Computed values

α-cristobalite SiO2(101) slab with 4.9 single Si–OH groups per square nanometer of surface, reaction O-WF5* + AcOH → O-WF4(OAc)* + HF (co-reactant's ligand exchange; following O-H* + WF6 → O-WF5* + HF; the grafted W is bonded to one O of the surface), computational cell spanning 1.63 nm^2; r²SCAN+rVV10; TS bond length of the new H-F bond 1.04 Å; TS bond length of the new W-O bond 1.97 Å; TS bond length of the scissile O-H bond 1.33 Å; TS bond length of the scissile W-F bond 2.66 Å